Crystal & System & Method & Remark & E_onset (O K-edge, σ = 0.25 Mb) [eV] & O K-edge XAS centroid (528–548 eV) [eV] & E_peak (O K-edge XAS, peak 1 of 3) [eV] & Energy of the 2nd of 3 maxima in the oxygen K-edge X-ray absorption spectrum [eV] & Energy of the 3rd of 3 peaks in the O K-edge XAS spectrum [eV] \\
\hline
amorphous InGaZnO4 & O atom (of a hydroxyl; neighbours Zn at 1.99 Å (which has 4 O), In at 2.18 Å (6 O), Zn at 2.31 Å (5 O); H at 0.978 Å; 0.98 Å from the defect) at interstitial H (charge +1; as a hydroxyl; nearest metals Zn at 2.3 Å, In at 2.5 Å, Zn at 2.6 Å, Ga at 2.6 Å and Zn at 2.8 Å), 1 eV smearing, energy calibration from the experimental ZnO peak position & LAK with a full core hole on r²SCAN geometries & such values missed their lab check; a learned potential made the glass & 533.31 & 539.51 & 535.8 & 538.2 & 546.4 \\